Computed values

CuInTe₂ in R3m, No. 160 by r2SCAN (remark: without LO-TO splitting) => top zone-centre optical mode 192 cm⁻¹
YSbO₄ in P2₁/c, No. 14 by r2SCAN (remark: without LO-TO splitting) => top zone-centre optical mode 755 cm⁻¹
TaMo₇ in Cmmm, No. 65 by PBEsol (remark: without LO-TO splitting) => top zone-centre optical mode 267 cm⁻¹
CdAlSbSe in R3m, No. 160, -1% biaxial strain parallel to (0001) by PBEsol (remark: without LO-TO splitting) => top zone-centre optical mode 340 cm⁻¹